Simulation summary

According to RPBE//rev-vdW-DF2, the surface reaction CH<sub>2</sub>CO_ads → CH<sub>2</sub>C_ads + O_ads on single-crystal W(110) (remark: not checked against measurements) has a reaction energy with each species adsorbed separately of -1.57 eV.

According to rev-vdW-DF2 on r²SCAN+rVV10 geometries, the reaction Al-O + NH3 → Al-NH2 + H-O of one molecule with one Al-O bond in amorphous Zr2Al2O7 (at one 1.85 Å bond picked for a low transition state, with the attacked Al bonded to 5 O, and the leaving O to 1 Al and 3 Zr at angles of 91°, 101° and 110° to the bond) (remark: the same calculation in r2SCAN+rVV10 missed its lab check on reaction energies; a learned potential made the glass; other bonds change too; the search is unsure in glasses with a metal; the attacked bond doesn't fully break) has a product-state energy with the free molecule plus empty glass as the zero of energy (negative = more stable) of 0.91 eV.

According to rev-vdW-DF2//r²SCAN+rVV10, the etch step (*Si)3SiCl + Cl2(g) → (*Si)2SiCl2 + *SiCl (Cl2 breaking the Si-Si back bond) on Si(111) with a full layer of Cl, one on each top Si atom (surface unit cell of 1.15 nm²) (remark: not checked against measurements; a ligand bridges two atoms, which the equation doesn't show) has an energy of reaction, separated reactants to product of 1.03 eV.

At the RPBE//rev-vdW-DF2 level, the reaction COOH* → CO* + OH* on Al-terminated RuAl(100) (remark: not checked against measurements) shows a reaction energy with each species adsorbed separately of -0.36 eV.

At the r²SCAN on r²SCAN+rVV10 geometries level, the reaction Si-CH3 + NH3 → Si-NH2 + CH4 of one molecule with one Si-CH3 bond in a-SiCN:H with 39 at.% H (modeled as Si<sub>36</sub>N<sub>22</sub>C<sub>28</sub>H<sub>54</sub>) (attack on Si bonded to 2 N and 2 C, cleaving one typical 1.87 Å bond to C that carries 3 H and 1 Si, at 110°, 111° and 113° to that bond) (remark: the same calculation in r2SCAN+rVV10 missed its lab check on reaction energies; the glass is a bond-switching model) shows an energy of reaction (referenced to the free gas and pristine glass, with the byproduct desorbed to the gas phase, negative when favorable) of -0.80 eV.

At the rev-vdW-DF2//r²SCAN+rVV10 level, the reaction MoOCl4 → MoOCl3* + Cl* on pristine amorphous Al<sub>2</sub>O<sub>3</sub> (1.11 nm² surface unit cell) (remark: not checked against measurements; one patch of a glass that a learned potential made) shows a reaction energy to the adsorbed products relative to the separated reactants (annealed surface) of -2.83 eV.

According to PBE0-D3(BJ) on r²SCAN+rVV10 geometries, the reaction Si-O + HCl → Si-Cl + H-O of one molecule with one Si-O bond in organosilicate glass (SiCOH) with CH2 as a quarter of its bridges (modelled as Si32C16O48H32) (at one 1.63 Å bond picked for a low transition state, with the attacked Si bonded to 2 O and 2 C, and the leaving O to 2 Si at an angle of 134° to the bond) (remark: the same calculation in r2SCAN+rVV10 missed its lab check on reaction energies; the glass is a bond-switching model; the attacked bond doesn't fully break) has a product-state energy with the free molecule plus empty glass as the zero of energy (negative = more stable) of 0.59 eV.

At the rev-vdW-DF2 level, the reaction Al(N(CH3)3)* → Al* + N(CH3)3* on Co(0001) (remark: this method puts whole depositions too far uphill) shows a reaction energy with each species adsorbed separately of 0.38 eV.

At the RPBE//rev-vdW-DF2 level, the reaction CH3C(O)2CHC(CH3)O* → CH3C(CH)O* + CH3C(O)O* on Ir(211) (remark: not checked against measurements) shows a reaction energy with each species adsorbed separately of -2.16 eV.

According to RPBE//r²SCAN+rVV10, the etch step *AlCl + *Cl → AlCl2(g) (the Al is an adatom, and takes Cl from the terrace) on Al(111) with 0.9 Cl/nm² on the terrace (surface unit cell of 1.10 nm²) (remark: not checked against measurements; the open-shell product is less sure) has a reaction energy to the separated products of 1.33 eV and an energy of the desorbed gaseous product relative to its adsorbed state of 1.59 eV.

At the r²SCAN on r²SCAN+rVV10 geometries level, the reaction Zn-O + H2O → Zn-OH + H-O of one molecule with one Zn-O bond in glassy InGaZnO<sub>4</sub> (at one 1.99 Å bond picked for a low product, with the attacked Zn bonded to 4 O, and the leaving O to 1 Ga, 1 Zn and 1 In at angles of 100° and 116° to the bond) (remark: the same calculation in r2SCAN+rVV10 missed its lab check on reaction energies; a learned potential made the glass; other bonds change too; the search is unsure in glasses with a metal; the molecule falls apart with no barrier; includes a lasting rearrangement of the glass) shows a product-state energy with the free molecule plus empty glass as the zero of energy (negative = more stable) of -0.38 eV.

At the rev-vdW-DF2 level, the reaction C2H5* → C2H4* + H* on Sc/Si-terminated ScSi(010) (axes c < a < b) (remark: not checked against measurements) shows a reaction energy with each species adsorbed separately of 0.42 eV.

At the r²SCAN+rVV10 level, the reaction [C4H9S]* + MoCl5 → Cl* + [C4H9S]MoCl4 at a full inhibitor layer of butanethiol (bound by BuSH → C4H9S* + ½ H2; 5.7 per nm²) on Ru (0001), bare (1.57 nm² surface unit cell) (remark: not checked against measurements; the separated products may be too high) shows a reaction energy including product desorption, relative to the separated reactants of 0.60 eV.

At the HSE06-D3(BJ)//r²SCAN+rVV10 level, the reaction SiPh(OMe)3 → SiPh(OMe)2* + OMe* (SiPh(OMe)3 = trimethoxy(phenyl)silane) on amorphous HfO2 with 6.7 OH per nm² (1.19 nm² cell) (remark: not checked against measurements; one patch of a glass that a learned potential made; other bonds change too) shows an E(adsorbed products) − E(separated reactants) of -1.81 eV.

At the optB88-vdW//rev-vdW-DF2 level, SiF<sub>2</sub>I<sub>2</sub>* → SiF<sub>2</sub>I* + I* on the Si-terminated tetragonal WSi<sub>2</sub>(112) surface (remark: not checked against measurements) shows a reaction energy with each species adsorbed separately of -1.50 eV.

At the rev-vdW-DF2//r²SCAN+rVV10 level, the reaction NMe2* → MeN=CH2* + H* (ligand's decomposition on a metal; following HNMe2 → NMe2* + H) on bare Rh(111) facet (surface cell area 0.99 nm²) (remark: not checked against measurements; its electronic state is in doubt; r2SCAN+rVV10's magnetism here may be an artefact) shows a reaction energy of -0.27 eV.

According to r²SCAN+rVV10//rev-vdW-DF2, the reaction cyclo[CH(SiCl3)CHCHCHCH]* → cyclo[CH(SiCl2)CHCHCHCH]* + Cl* on Si-terminated tetragonal MoSi2(112) (remark: not checked against measurements; the surface itself rearranges) has a reaction energy with each species adsorbed separately of -1.06 eV.

At the rev-vdW-DF2 level, the reaction TiBr4* + H* → TiBr3* + HBr* on Al-terminated Al3Ti(110) (remark: this method puts whole depositions too far uphill; the program warned about an electronic state) shows a reaction energy with each species adsorbed separately of 1.59 eV.

At the optB88-vdW//rev-vdW-DF2 level, *CH<sub>3</sub>C(C)(CH<sub>2</sub>)NH<sub>2</sub> → *CH<sub>3</sub>C(C)CH<sub>2</sub> + *NH<sub>2</sub> on β-Mo<sub>2</sub>N(001) (Mo/N-terminated) (remark: not checked against measurements) shows a reaction energy with each species adsorbed separately of -0.54 eV.

At the rev-vdW-DF2 level, the reaction TaCl5* + AlI2* → TaCl4* + AlClI2* on Al-terminated Al3Ta(110) (remark: this method puts whole depositions too far uphill; the program warned about an electronic state) shows a reaction energy with each species adsorbed separately of -1.37 eV.

According to rev-vdW-DF2//r²SCAN+rVV10, the reaction O-H* + Hf(NMe2)4 → O-Hf(NMe2)3* + HNMe2 (Hf(NMe2)4 = tetrakis(dimethylamido)hafnium) on amorphous MoO<sub>3</sub> with 4.1 × 10¹⁴ OH/cm² (model of Mo native oxide) (1.46 nm² surface unit cell) (remark: not checked against measurements; a structure isn't fully relaxed; its electronic state is in doubt; one patch of a glass that a learned potential made; the path was followed in a higher electronic state) has an E(adsorbed products) − E(separated reactants) of -2.82 eV and an energy cost of desorbing the volatile by-product of 1.23 eV.

At the r²SCAN+rVV10//rev-vdW-DF2 level, the reaction H2O* + O* → 2 OH* on Al-terminated θ-CuAl2(001) (remark: not checked against measurements) shows a reaction energy with each species adsorbed separately of -0.57 eV.

According to PBE0-D3(BJ) on r²SCAN+rVV10 geometries, the reaction Si-O + HBr → Si-Br + H-O of one molecule with one Si-O bond in organosilicate glass (SiCOH) with CH3/Si = 1 (Si<sub>22</sub>C<sub>22</sub>O<sub>33</sub>H<sub>66</sub> model) (on average for 3 bonds taken as representative) (remark: the same calculation in r2SCAN+rVV10 missed its lab check on reaction energies; the glass is a bond-switching model) has a product-state energy with the free molecule plus empty glass as the zero of energy (negative = more stable) of 0.42 eV.

At the rev-vdW-DF2 level, the reaction CoCp2* + H* → Co(Cp)* + CpH* on Al/Co-terminated CoAl(110) (remark: this method puts whole depositions too far uphill; the program warned about an electronic state) shows a reaction energy with each species adsorbed separately of -1.41 eV.

According to rev-vdW-DF2, *AlH<sub>2</sub>(CH<sub>3</sub>) → *AlH(CH<sub>3</sub>) + *H on the Al/Sc-terminated Al<sub>3</sub>Sc(111) facet (remark: this method puts whole depositions too far uphill) has a reaction energy with each species adsorbed separately of -0.36 eV.

According to rev-vdW-DF2//r²SCAN+rVV10, the etch step *MoF4 + *F → MoF5(g) (the Mo is an adatom, and takes F from the terrace) on Mo(110) with 0.9 F/nm² on the terrace (surface unit cell of 1.12 nm²) (remark: not checked against measurements; the open-shell product is less sure) has a reaction energy to the separated products of 4.65 eV, an energy of the desorbed gaseous product relative to its adsorbed state of 3.72 eV and an E<sub>des</sub> (from the most stable adsorbed form found) of 3.99 eV.

According to rev-vdW-DF2, the reaction ZrBr3* → ZrBr2* + Br* on Si-terminated ZrSi2(021) (axes c < a < b) (remark: this method puts whole depositions too far uphill) has a reaction energy with each species adsorbed separately of -0.07 eV.

At the r²SCAN on r²SCAN+rVV10 geometries level, the reaction Si-O + H2O → Si-OH + H-O of one molecule with one Si-O bond in organosilicate glass (SiCOH) with one methyl group to three Si (modelled as Si30C10O55H30) (mean over 3 typical bonds) (remark: the same calculation in r2SCAN+rVV10 missed its lab check on reaction energies; the glass is a bond-switching model) shows a product-state energy with the free molecule plus empty glass as the zero of energy (negative = more stable) of 0.44 eV.

At the HSE06-D3(BJ)//r²SCAN+rVV10 level, the reaction GaCH3(g) + H* → GaH(CH3)* (insertion in a surface bond) at a surface Al atom on AlN(0001) with adsorbed H (H on 3 of every 4 surface atoms, 1.00 nm² slab cell) (remark: not checked against measurements; other bonds change too) shows a product energy referenced to the separated reactants of -2.94 eV.

At the r²SCAN+rVV10//rev-vdW-DF2 level, the reaction Si<sub>2</sub>H<sub>6</sub>* + F* → SiH<sub>3</sub>SiH<sub>2</sub>* + HF* on Si-terminated NbSi<sub>2</sub>(10-12) (remark: not checked against measurements) shows a reaction energy with each species adsorbed separately of 0.51 eV.

According to RPBE//rev-vdW-DF2, the reaction cyclo[CH(SiCl3)CHCHCHCH]* → (Cp)* + SiCl3* on Si-terminated TaSi2(10-12) (remark: not checked against measurements) has a reaction energy with each species adsorbed separately of -0.12 eV.

According to rev-vdW-DF2, H loss from CHCHCHCHCHC* to give CHCHCCHCHC* and H* on Si-terminated C49-TiSi<sub>2</sub>(021) (a axis shortest, b axis longest) (remark: not checked against measurements; the surface itself rearranges) has a reaction energy with each species adsorbed separately of -0.63 eV.